{"formula": "TaPd", "sg": "P4/mmm", "case": "(110) surface, 11.8 Å film", "xc": "r²SCAN+SOC", "workfunction [eV]": 4.3}